Simulation summary

formula & case & functional & remark & result \\
\hline
gaseous P2 & name: diphosphorus & G0W0@ωB97X-D3(BJ)//ωB97X-D3(BJ) & - & binding energy of occupied level 1 counted down from the HOMO, degenerate levels counted once 10.5 eV; binding energy of occupied level 2 counted down from the HOMO, degenerate levels counted once 10.8 eV; binding energy of occupied level 3 counted down from the HOMO, degenerate levels counted once 15.3 eV \\
gaseous MoO2(Me-amd)2 & name: bis(N,N'-dimethylacetamidinato)dioxomolybdenum & G0W0@ωB97X-D3(BJ)//ωB97X-D3(BJ) & not checked against measurements & binding energy of occupied level 1 counted down from the HOMO, degenerate levels counted once 8.1 eV; binding energy of occupied level 2 counted down from the HOMO, degenerate levels counted once 9.5 eV; binding energy of occupied level 3 counted down from the HOMO, degenerate levels counted once 9.9 eV; binding energy of occupied level 4 counted down from the HOMO, degenerate levels counted once 10.0 eV; binding energy of occupied level 5 counted down from the HOMO, degenerate levels counted once 10.6 eV; binding energy of occupied level 6 counted down from the HOMO, degenerate levels counted once 11.1 eV \\
gaseous Zn(OMe) & name: methoxozinc & G0W0@ωB97X-D3(BJ)//ωB97X-D3(BJ) & not checked against measurements & binding energy of occupied level 1 counted down from the HOMO, degenerate levels counted once 8.5 eV; binding energy of occupied level 2 counted down from the HOMO, degenerate levels counted once 9.8 eV; binding energy of occupied level 3 counted down from the HOMO, degenerate levels counted once 10.0 eV; binding energy of occupied level 4 counted down from the HOMO, degenerate levels counted once 10.6 eV; binding energy of occupied level 5 counted down from the HOMO, degenerate levels counted once 14.0 eV; binding energy of occupied level 6 counted down from the HOMO, degenerate levels counted once 14.9 eV \\
gaseous 4-MeOC6H4NH2 & name: 4-methoxyaniline & G0W0@ωB97X-D3(BJ)//ωB97X-D3(BJ) & - & binding energy of occupied level 1 counted down from the HOMO, degenerate levels counted once 7.4 eV; binding energy of occupied level 2 counted down from the HOMO, degenerate levels counted once 9.1 eV; binding energy of occupied level 3 counted down from the HOMO, degenerate levels counted once 10.3 eV; binding energy of occupied level 4 counted down from the HOMO, degenerate levels counted once 11.7 eV; binding energy of occupied level 5 counted down from the HOMO, degenerate levels counted once 12.1 eV; binding energy of occupied level 6 counted down from the HOMO, degenerate levels counted once 12.6 eV \\
gaseous SiH(OSiH3) & name: hydrido(siloxo)silicon & G0W0@ωB97X-D3(BJ)//ωB97X-D3(BJ) & - & binding energy of occupied level 1 counted down from the HOMO, degenerate levels counted once 9.2 eV; binding energy of occupied level 2 counted down from the HOMO, degenerate levels counted once 12.2 eV; binding energy of occupied level 3 counted down from the HOMO, degenerate levels counted once 12.2 eV; binding energy of occupied level 4 counted down from the HOMO, degenerate levels counted once 13.6 eV; binding energy of occupied level 5 counted down from the HOMO, degenerate levels counted once 14.3 eV; binding energy of occupied level 6 counted down from the HOMO, degenerate levels counted once 14.9 eV \\
gaseous N2H & name: diazenyl radical & G0W0@ωB97X-D3(BJ)//ωB97X-D3(BJ) & not checked against measurements & binding energy of occupied level 1 counted down from the HOMO, degenerate levels counted once 9.4 eV; binding energy of occupied level 2 counted down from the HOMO, degenerate levels counted once 14.3 eV; binding energy of occupied level 3 counted down from the HOMO, degenerate levels counted once 15.4 eV; binding energy of occupied level 4 counted down from the HOMO, degenerate levels counted once 15.5 eV; binding energy of occupied level 5 counted down from the HOMO, degenerate levels counted once 15.9 eV; binding energy of occupied level 6 counted down from the HOMO, degenerate levels counted once 17.2 eV \\
gaseous GeClBr3 & name: tribromochlorogermane & G0W0@ωB97X-D3(BJ)//ωB97X-D3(BJ) & - & binding energy of occupied level 1 counted down from the HOMO, degenerate levels counted once 11.2 eV; binding energy of occupied level 2 counted down from the HOMO, degenerate levels counted once 11.7 eV; binding energy of occupied level 3 counted down from the HOMO, degenerate levels counted once 12.4 eV; binding energy of occupied level 4 counted down from the HOMO, degenerate levels counted once 14.0 eV; binding energy of occupied level 5 counted down from the HOMO, degenerate levels counted once 14.3 eV; binding energy of occupied level 6 counted down from the HOMO, degenerate levels counted once 18.1 eV \\
gaseous YOF & name: fluorooxoyttrium & G0W0@ωB97X-D3(BJ)//ωB97X-D3(BJ) & not checked against measurements & binding energy of occupied level 1 counted down from the HOMO, degenerate levels counted once 9.1 eV; binding energy of occupied level 2 counted down from the HOMO, degenerate levels counted once 9.4 eV; binding energy of occupied level 3 counted down from the HOMO, degenerate levels counted once 13.0 eV; binding energy of occupied level 4 counted down from the HOMO, degenerate levels counted once 24.1 eV; binding energy of occupied level 5 counted down from the HOMO, degenerate levels counted once 31.3 eV; binding energy of occupied level 6 counted down from the HOMO, degenerate levels counted once 32.4 eV \\
gaseous OiPr & name: isopropoxyl radical & G0W0@ωB97X-D3(BJ)//ωB97X-D3(BJ) & not checked against measurements & binding energy of occupied level 1 counted down from the HOMO, degenerate levels counted once 10.4 eV; binding energy of occupied level 2 counted down from the HOMO, degenerate levels counted once 11.0 eV; binding energy of occupied level 3 counted down from the HOMO, degenerate levels counted once 11.7 eV; binding energy of occupied level 4 counted down from the HOMO, degenerate levels counted once 13.0 eV; binding energy of occupied level 5 counted down from the HOMO, degenerate levels counted once 13.5 eV; binding energy of occupied level 6 counted down from the HOMO, degenerate levels counted once 13.7 eV \\
gaseous TiF3(NMe2) & name: (dimethylamido)trifluorotitanium & G0W0@ωB97X-D3(BJ)//ωB97X-D3(BJ) & not checked against measurements & binding energy of occupied level 1 counted down from the HOMO, degenerate levels counted once 9.8 eV; binding energy of occupied level 2 counted down from the HOMO, degenerate levels counted once 12.5 eV; binding energy of occupied level 3 counted down from the HOMO, degenerate levels counted once 14.0 eV; binding energy of occupied level 4 counted down from the HOMO, degenerate levels counted once 14.3 eV; binding energy of occupied level 5 counted down from the HOMO, degenerate levels counted once 14.6 eV; binding energy of occupied level 6 counted down from the HOMO, degenerate levels counted once 14.7 eV \\
gaseous Fe(allyl) & name: (allyl)iron & G0W0@ωB97X-D3(BJ)//ωB97X-D3(BJ) & not checked against measurements; a ground state's spin is unsure & binding energy of occupied level 1 counted down from the HOMO, degenerate levels counted once 6.8 eV; binding energy of occupied level 2 counted down from the HOMO, degenerate levels counted once 7.7 eV; binding energy of occupied level 3 counted down from the HOMO, degenerate levels counted once 8.5 eV; binding energy of occupied level 4 counted down from the HOMO, degenerate levels counted once 8.5 eV; binding energy of occupied level 5 counted down from the HOMO, degenerate levels counted once 11.3 eV; binding energy of occupied level 6 counted down from the HOMO, degenerate levels counted once 11.9 eV \\
gaseous MoH & name: molybdenum monohydride & G0W0@ωB97X-D3(BJ)//ωB97X-D3(BJ) & not checked against measurements & binding energy of occupied level 1 counted down from the HOMO, degenerate levels counted once 7.6 eV; binding energy of occupied level 2 counted down from the HOMO, degenerate levels counted once 8.5 eV; binding energy of occupied level 3 counted down from the HOMO, degenerate levels counted once 9.9 eV; binding energy of occupied level 4 counted down from the HOMO, degenerate levels counted once 10.5 eV \\
gaseous Re(OMe) & name: methoxorhenium & G0W0@ωB97X-D3(BJ)//ωB97X-D3(BJ) & not checked against measurements & binding energy of occupied level 1 counted down from the HOMO, degenerate levels counted once 6.9 eV; binding energy of occupied level 2 counted down from the HOMO, degenerate levels counted once 8.5 eV; binding energy of occupied level 3 counted down from the HOMO, degenerate levels counted once 8.8 eV; binding energy of occupied level 4 counted down from the HOMO, degenerate levels counted once 9.2 eV; binding energy of occupied level 5 counted down from the HOMO, degenerate levels counted once 9.6 eV; binding energy of occupied level 6 counted down from the HOMO, degenerate levels counted once 11.1 eV \\
gaseous As(SH) & name: (sulfanyl)arsenic & G0W0@ωB97X-D3(BJ)//ωB97X-D3(BJ) & not checked against measurements & binding energy of occupied level 1 counted down from the HOMO, degenerate levels counted once 8.3 eV; binding energy of occupied level 2 counted down from the HOMO, degenerate levels counted once 9.3 eV; binding energy of occupied level 3 counted down from the HOMO, degenerate levels counted once 10.3 eV; binding energy of occupied level 4 counted down from the HOMO, degenerate levels counted once 11.2 eV; binding energy of occupied level 5 counted down from the HOMO, degenerate levels counted once 11.7 eV; binding energy of occupied level 6 counted down from the HOMO, degenerate levels counted once 14.0 eV \\
gaseous NbI4 & name: niobium tetraiodide & G0W0@ωB97X-D3(BJ)//ωB97X-D3(BJ) & not checked against measurements & binding energy of occupied level 1 counted down from the HOMO, degenerate levels counted once 7.4 eV; binding energy of occupied level 2 counted down from the HOMO, degenerate levels counted once 9.7 eV; binding energy of occupied level 3 counted down from the HOMO, degenerate levels counted once 10.7 eV; binding energy of occupied level 4 counted down from the HOMO, degenerate levels counted once 10.8 eV; binding energy of occupied level 5 counted down from the HOMO, degenerate levels counted once 11.1 eV; binding energy of occupied level 6 counted down from the HOMO, degenerate levels counted once 11.3 eV \\
gaseous HfCl4(NCMe) & name: (acetonitrile)tetrachlorohafnium & G0W0@ωB97X-D3(BJ)//ωB97X-D3(BJ) & not checked against measurements & binding energy of occupied level 1 counted down from the HOMO, degenerate levels counted once 11.0 eV; binding energy of occupied level 2 counted down from the HOMO, degenerate levels counted once 11.4 eV; binding energy of occupied level 3 counted down from the HOMO, degenerate levels counted once 11.4 eV; binding energy of occupied level 4 counted down from the HOMO, degenerate levels counted once 11.9 eV; binding energy of occupied level 5 counted down from the HOMO, degenerate levels counted once 12.2 eV; binding energy of occupied level 6 counted down from the HOMO, degenerate levels counted once 12.6 eV \\
gaseous SnFI2 & name: fluorodiiodotin & G0W0@ωB97X-D3(BJ)//ωB97X-D3(BJ) & not checked against measurements & binding energy of occupied level 1 counted down from the HOMO, degenerate levels counted once 9.1 eV; binding energy of occupied level 2 counted down from the HOMO, degenerate levels counted once 10.2 eV; binding energy of occupied level 3 counted down from the HOMO, degenerate levels counted once 10.4 eV; binding energy of occupied level 4 counted down from the HOMO, degenerate levels counted once 10.6 eV; binding energy of occupied level 5 counted down from the HOMO, degenerate levels counted once 11.0 eV; binding energy of occupied level 6 counted down from the HOMO, degenerate levels counted once 11.4 eV \\
gaseous HfCp2(NH2)2 & name: diamidobis(cyclopentadienyl)hafnium & G0W0@ωB97X-D3(BJ)//ωB97X-D3(BJ) & not checked against measurements & binding energy of occupied level 1 counted down from the HOMO, degenerate levels counted once 7.6 eV; binding energy of occupied level 2 counted down from the HOMO, degenerate levels counted once 8.5 eV; binding energy of occupied level 3 counted down from the HOMO, degenerate levels counted once 8.9 eV; binding energy of occupied level 4 counted down from the HOMO, degenerate levels counted once 9.1 eV; binding energy of occupied level 5 counted down from the HOMO, degenerate levels counted once 9.3 eV; binding energy of occupied level 6 counted down from the HOMO, degenerate levels counted once 11.7 eV \\
gaseous IrMeF2 & name: difluoro(methyl)iridium & G0W0@ωB97X-D3(BJ)//ωB97X-D3(BJ) & not checked against measurements & binding energy of occupied level 1 counted down from the HOMO, degenerate levels counted once 9.5 eV; binding energy of occupied level 2 counted down from the HOMO, degenerate levels counted once 9.8 eV; binding energy of occupied level 3 counted down from the HOMO, degenerate levels counted once 10.3 eV; binding energy of occupied level 4 counted down from the HOMO, degenerate levels counted once 10.5 eV; binding energy of occupied level 5 counted down from the HOMO, degenerate levels counted once 10.8 eV; binding energy of occupied level 6 counted down from the HOMO, degenerate levels counted once 10.8 eV \\
gaseous NEt2 & name: diethylaminyl radical & G0W0@ωB97X-D3(BJ)//ωB97X-D3(BJ) & not checked against measurements & binding energy of occupied level 1 counted down from the HOMO, degenerate levels counted once 9.7 eV; binding energy of occupied level 2 counted down from the HOMO, degenerate levels counted once 10.3 eV; binding energy of occupied level 3 counted down from the HOMO, degenerate levels counted once 12.4 eV; binding energy of occupied level 4 counted down from the HOMO, degenerate levels counted once 12.5 eV; binding energy of occupied level 5 counted down from the HOMO, degenerate levels counted once 13.2 eV; binding energy of occupied level 6 counted down from the HOMO, degenerate levels counted once 13.5 eV \\
gaseous GeF4(thf) & name: tetrafluoro(tetrahydrofuran)germanium & G0W0@ωB97X-D3(BJ)//ωB97X-D3(BJ) & - & binding energy of occupied level 1 counted down from the HOMO, degenerate levels counted once 11.8 eV; binding energy of occupied level 2 counted down from the HOMO, degenerate levels counted once 13.2 eV; binding energy of occupied level 3 counted down from the HOMO, degenerate levels counted once 13.4 eV; binding energy of occupied level 4 counted down from the HOMO, degenerate levels counted once 13.8 eV; binding energy of occupied level 5 counted down from the HOMO, degenerate levels counted once 14.0 eV; binding energy of occupied level 6 counted down from the HOMO, degenerate levels counted once 14.1 eV \\
gaseous CoOCl & name: chlorooxocobalt & G0W0@ωB97X-D3(BJ)//ωB97X-D3(BJ) & not checked against measurements & binding energy of occupied level 1 counted down from the HOMO, degenerate levels counted once 11.5 eV; binding energy of occupied level 2 counted down from the HOMO, degenerate levels counted once 11.5 eV; binding energy of occupied level 3 counted down from the HOMO, degenerate levels counted once 12.3 eV; binding energy of occupied level 4 counted down from the HOMO, degenerate levels counted once 12.3 eV; binding energy of occupied level 5 counted down from the HOMO, degenerate levels counted once 12.3 eV; binding energy of occupied level 6 counted down from the HOMO, degenerate levels counted once 12.7 eV \\
gaseous TiCpH3 & name: (cyclopentadienyl)trihydridotitanium & G0W0@ωB97X-D3(BJ)//ωB97X-D3(BJ) & not checked against measurements & binding energy of occupied level 1 counted down from the HOMO, degenerate levels counted once 9.8 eV; binding energy of occupied level 2 counted down from the HOMO, degenerate levels counted once 10.2 eV; binding energy of occupied level 3 counted down from the HOMO, degenerate levels counted once 10.6 eV; binding energy of occupied level 4 counted down from the HOMO, degenerate levels counted once 13.8 eV; binding energy of occupied level 5 counted down from the HOMO, degenerate levels counted once 14.1 eV; binding energy of occupied level 6 counted down from the HOMO, degenerate levels counted once 14.4 eV \\
gaseous MoCl3Br2 & name: dibromotrichloromolybdenum & G0W0@ωB97X-D3(BJ)//ωB97X-D3(BJ) & not checked against measurements & binding energy of occupied level 1 counted down from the HOMO, degenerate levels counted once 9.4 eV; binding energy of occupied level 2 counted down from the HOMO, degenerate levels counted once 10.2 eV; binding energy of occupied level 3 counted down from the HOMO, degenerate levels counted once 10.5 eV; binding energy of occupied level 4 counted down from the HOMO, degenerate levels counted once 10.7 eV; binding energy of occupied level 5 counted down from the HOMO, degenerate levels counted once 11.0 eV; binding energy of occupied level 6 counted down from the HOMO, degenerate levels counted once 11.1 eV \\
gaseous AsO & name: arsenic monoxide & G0W0@ωB97X-D3(BJ)//ωB97X-D3(BJ) & not checked against measurements & binding energy of occupied level 1 counted down from the HOMO, degenerate levels counted once 8.3 eV; binding energy of occupied level 2 counted down from the HOMO, degenerate levels counted once 12.0 eV; binding energy of occupied level 3 counted down from the HOMO, degenerate levels counted once 12.7 eV; binding energy of occupied level 4 counted down from the HOMO, degenerate levels counted once 13.2 eV; binding energy of occupied level 5 counted down from the HOMO, degenerate levels counted once 17.9 eV; binding energy of occupied level 6 counted down from the HOMO, degenerate levels counted once 18.8 eV \\
gaseous Zr(CH2SiMe3)Cl3 & name: trichloro(trimethylsilylmethyl)zirconium & G0W0@ωB97X-D3(BJ)//ωB97X-D3(BJ) & not checked against measurements & binding energy of occupied level 1 counted down from the HOMO, degenerate levels counted once 9.9 eV; binding energy of occupied level 2 counted down from the HOMO, degenerate levels counted once 11.1 eV; binding energy of occupied level 3 counted down from the HOMO, degenerate levels counted once 11.7 eV; binding energy of occupied level 4 counted down from the HOMO, degenerate levels counted once 11.7 eV; binding energy of occupied level 5 counted down from the HOMO, degenerate levels counted once 12.0 eV; binding energy of occupied level 6 counted down from the HOMO, degenerate levels counted once 12.5 eV \\
gaseous InMe2(OtBu) & name: (tert-butoxo)dimethylindium & G0W0@ωB97X-D3(BJ)//ωB97X-D3(BJ) & - & binding energy of occupied level 1 counted down from the HOMO, degenerate levels counted once 9.2 eV \\
gaseous ZrCp(NH2)3 & name: triamido(cyclopentadienyl)zirconium & G0W0@ωB97X-D3(BJ)//ωB97X-D3(BJ) & not checked against measurements & binding energy of occupied level 1 counted down from the HOMO, degenerate levels counted once 8.7 eV; binding energy of occupied level 2 counted down from the HOMO, degenerate levels counted once 9.1 eV; binding energy of occupied level 3 counted down from the HOMO, degenerate levels counted once 9.6 eV; binding energy of occupied level 4 counted down from the HOMO, degenerate levels counted once 11.9 eV; binding energy of occupied level 5 counted down from the HOMO, degenerate levels counted once 12.3 eV; binding energy of occupied level 6 counted down from the HOMO, degenerate levels counted once 13.2 eV \\
gaseous CdO & name: cadmium monoxide & G0W0@ωB97X-D3(BJ)//ωB97X-D3(BJ) & spin-contaminated & binding energy of occupied level 1 counted down from the HOMO, degenerate levels counted once 8.4 eV \\
gaseous Rh(allyl)2 & name: bis(allyl)rhodium & G0W0@ωB97X-D3(BJ)//ωB97X-D3(BJ) & not checked against measurements & binding energy of occupied level 1 counted down from the HOMO, degenerate levels counted once 7.4 eV; binding energy of occupied level 2 counted down from the HOMO, degenerate levels counted once 7.6 eV; binding energy of occupied level 3 counted down from the HOMO, degenerate levels counted once 8.0 eV; binding energy of occupied level 4 counted down from the HOMO, degenerate levels counted once 8.3 eV; binding energy of occupied level 5 counted down from the HOMO, degenerate levels counted once 8.3 eV; binding energy of occupied level 6 counted down from the HOMO, degenerate levels counted once 8.8 eV \\
gaseous Te(tBu)F & name: (tert-butyl)fluorotellurium & G0W0@ωB97X-D3(BJ)//ωB97X-D3(BJ) & - & binding energy of occupied level 1 counted down from the HOMO, degenerate levels counted once 8.1 eV \\
gaseous TaF2(OH) & name: difluoro(hydroxo)tantalum & G0W0@ωB97X-D3(BJ)//ωB97X-D3(BJ) & not checked against measurements & binding energy of occupied level 1 counted down from the HOMO, degenerate levels counted once 7.2 eV; binding energy of occupied level 2 counted down from the HOMO, degenerate levels counted once 13.7 eV; binding energy of occupied level 3 counted down from the HOMO, degenerate levels counted once 15.5 eV; binding energy of occupied level 4 counted down from the HOMO, degenerate levels counted once 15.8 eV; binding energy of occupied level 5 counted down from the HOMO, degenerate levels counted once 16.7 eV; binding energy of occupied level 6 counted down from the HOMO, degenerate levels counted once 19.0 eV \\